First-principles data

Compound & Space group & Method & Remark & Result \\
\hline
La$_6$Au$_2$NS & P2$_1$/c, no. 14 & r2SCAN+rVV10 & - & ρλ product along the least favorable axis 42.0 ×10⁻¹⁶ Ω m²; transport spin polarization 4 % \\
Sc$_5$Ni$_2$Pt & I4/mcm, no. 140 & r²SCAN & metallic, and in good metals electrons carry most of the heat & K/μ 6.93; speed of sound (longitudinal) 4.33 km/s; transverse sound velocity 1.50 km/s; average sound velocity 1.71 km/s; θ$_{Debye}$ 192 K; glass limit of κ$_{lat}$ 0.58 W/(m·K) \\
C$_8$H$_{12}$N$_6$O$_3$ & P$\bar{1}$, no. 2 & r2SCAN+rVV10 & - & N 2p electron count per atom (filled states) 3.7; band center ε_2p − E$_{VBM}$ of occupied N states -5.06 eV \\
Ba$_8$Mn$_8$O$_{21}$ & Pm, no. 6 & r2SCAN+U & - & hole effective mass at 8 degrees from the crystallographic a direction 2.1 m₀; hole mass 8° off the ab-plane normal 9.4 m₀ \\
ErScS$_3$ & Pnma, no. 62 & r2SCAN shifted to the HSE06 gap & - & refractive index n (λ → ∞) 2.60; optical dielectric constant 6.74; n(589 nm) 2.78; optical birefringence (λ → ∞) 0.065; Δn at 589 nm 0.082; Abbe number V$_d$ 10 \\
BaSr4Ir & C2/c & r²SCAN & - & average volume per atom 50 Å³/atom \\
AgMn$_4$Se$_8$ & F$\bar{4}$3m, no. 216 & r²SCAN & - & average volume per atom 22 Å³/atom \\
rhombohedral silver fulminate (AgCNO) & - & HSE & - & theoretical lowest direct bandgap 4.29 eV; theoretical electronic band gap E$_g$ with SOC included 4.27 eV \\